Computed values

Formula & Symmetry & System & Method & Result \\
\hline
LiInTe2 & Fd-3m & - & MACE-MPA-0 (machine-learned potential) & formation enthalpy -0.55 eV/atom \\
Al2PAs & P3m1 & +0.75% (0001) biaxial strain & MACE-MPA-0+D3(BJ) (machine-learned potential) & cell volume per atom 21.6 Å^3/atom \\
VSe2 & - & sheet, -1% biaxial strain in its plane & PBE & average nearest-neighbor distance 2.497 angstrom; thickness d from the bottommost to the topmost atom 3.218 angstrom; smallest first-neighbour distance of vanadium 2.497 angstrom; maximum first-shell V–neighbour separation r_max 2.497 angstrom \\
In3Al2NAs4 & R3m & - & PBE & computed energy gap 0.00 eV \\